compound	symmetry	functional	result
Ni6VTi	P-6m2	r2SCAN meta-GGA	average atomic basin volume of titanium from Bader analysis 8.7 Å³; average atomic basin volume of vanadium from Bader analysis 9.3 Å³; average atomic basin volume of nickel from Bader analysis 11.9 Å³
SbO2F	Pnna	r2SCAN meta-GGA	V/N 14.1 A^3/atom
C10H11NTe	P-1	HSE06 hybrid DFT	theoretical minimum vertical gap between the valence and conduction bands 3.82 eV; theoretical fundamental gap including spin–orbit effects 3.78 eV; theoretical min. direct gap (incl. SOC) 3.82 eV
NbTi3B4	Pm	r2SCAN meta-GGA	average atomic basin volume of titanium from Bader analysis 9.6 Å³; average atomic basin volume of niobium from Bader analysis 13.9 Å³; average atomic basin volume of boron from Bader analysis 11.0 Å³
PuSm2Sr3N6	C2/m	r2SCAN shifted to the HSE06 gap	n(0) 2.73; electronic part of the relative permittivity (εel) 7.45; optical constant n at 589 nm 2.76; Δn (long-wavelength limit) 0.207; Δn(589 nm) 0.536; direct absorption onset at α = 1 μm⁻¹ 1.67 eV
Al10Au5Gd2Si2	I4/mmm	r2SCAN meta-GGA	E_f -0.57 eV/atom
ZnCuZrHf	P4mm	r2SCAN meta-GGA	average atomic basin volume of hafnium from Bader analysis 15.7 Å³; average atomic basin volume of zirconium from Bader analysis 16.6 Å³; average atomic basin volume of copper from Bader analysis 18.5 Å³; average atomic basin volume of zinc from Bader analysis 19.4 Å³
Zr5Sc5Sb6	Amm2	r2SCAN meta-GGA	E_f -0.91 eV/atom